DFT results

[r²SCAN] near-interface Si_C defect in SiO2/4H-SiC(1-100), 4H-SiC region, 1.0 Å from interface no. 2, 4 Si in the site's first coordination shell (remark: one site in one model; its rebonding leaves an atom further out short of a bond; the same calculation in HSE06 missed its lab check): effective U for charge state +1 = 0.66 eV